## WAu4 (space group I4/m, #87)
DFT-r2SCAN results
ΔEf: 0.4 eV atom⁻¹

## BaCa3Ni6Cu2 (space group R3m, #160)
r²SCAN+rVV10 results
ΔEf: 0.0 eV atom⁻¹